First-principles data

Compound & Symmetry & Functional & Minimum plasma frequency over all directions [eV] & Free-carrier plasma frequency along the direction where it is highest [eV] & ω$_{p}$ (E ∥ a) [eV] & b-axis plasma frequency [eV] & Plasma frequency for light polarized along c [eV] & rms Fermi velocity [10⁵ m/s] \\
\hline
Fe1 Ge1 Ir1 Ru1 & F$\bar{4}$3m & r2SCAN & 4.14 & 4.14 & 4.14 & 4.14 & 4.14 & 4.06 \\
Ge3 Mn5 & P6$_{3}$/mcm & r2SCAN & 2.71 & 3.44 & 2.71 & 2.71 & 3.44 & 3.32 \\